First-principles data

According to DFT-PBEsol, neutral antisite vanadium on the Sr sublattice in SrNi2V2O8 in R-3 (supercell size: 52 atoms, reference: pure elements) has a formation energy E_f of 5.08 eV.
At the r2SCAN+rVV10 level, Ba4Sr3CaTe8 in R-3m shows a directionally averaged hole effective mass (harmonic mean) of 0.434 mₑ.
According to DFT-r2SCAN, Au3Cu2Zn3 in P-62m has an average DOS within approximately ±0.2 eV of the Fermi level of 0.267 states/eV per atom.
According to r2SCAN+rVV10, Y2SSeH2 (11-20) in P-3m1 (5.6 Å thick film) has a calculated minimum direct energy gap of 2.091 eV.
At the SevenNet-l3i5+D3(BJ) (machine-learned potential) level, K3NaNb4O12 in Im-3m (remark: doubtful: the cell and its end members may not have kept one structure) shows an E_mix (ref. KNbO3 and NaNbO3, both Pm-3m) of 0.319 meV/atom.
According to DFT-HSE06, a Cu substitutional on Au (Cu_Au) (site 1 of 2) in BaLaAu4 in I-4m2 (substitution level 1/20) has a substitutional energy of 0.66 eV.
At the DFT-PBEsol level, CaAl2Se4 (100) in I422 (11.2 Å thick film) shows a surface formation energy of 0.20 J m-2.
At the DFT (LDA) level, a neutral Zr vacancy (V_Zr) (site 1 of 3) in Zr5N2 in P-1 (supercell of 28 atoms) shows an average DOS within approximately ±0.4 eV of the Fermi level of 0.806 states/eV per atom.
According to r2SCAN+D3(BJ), WSeS (tungsten sulfide selenide) in Cm has a volume per atom of 19.4 A^3/atom.
At the SevenNet-0 (machine-learned potential) level, Sc5PdNi4 in P4/mmm shows a formation energy from the elements of -0.60 eV atom⁻¹.
According to r2SCAN+SOC, the (001) surface of Li2AuSn2 in I41/amd (19.6 Å film) (remark: doubtful) has an average DOS within approximately ±0.2 eV of the Fermi level of 0.345 states/eV per atom.
At the DFT-HSE06 level, a neutral Sn vacancy (V_Sn) (9-fold site) in Ti5Sn4 in P63/mcm (supercell of 36 atoms) shows an average DOS within approximately ±0.4 eV of the Fermi level of 0.619 states/eV per atom.
At the DFT-r2SCAN level, a Hf substitutional on Nb (Hf_Nb) (8-fold site) in Nb6Fe7 in R-3m (16.7% Hf doping) shows an average DOS within approximately ±0.4 eV of the Fermi level of 0.839 states/eV per atom, a spin polarization P close to the Fermi level of 12.59 %, a total magnetic moment per cell of 14.88 Bohr magnetons and a maximum spin magnetic moment on a single atom of 2.739 Bohr magnetons.
At the DFT-r2SCAN level, a C substitutional on N (C_N) in Co8N in Fm-3m (substitution level 1/4) shows a substitutional energy of 0.47 eV.
At the DFT-r2SCAN level, CsK2Au3C6 in C2/m shows a volume per atom of 25.9 A^3/atom.
According to DFT-r2SCAN, a neutral Mg vacancy (site 1 of 3) in Mg5Y3 in Cmmm (32-atom cell) (remark: doubtful: the result may have an error that comes from the set-up or the analysis) has a mean outward displacement of first-shell atoms from the defect site of -0.026 Å.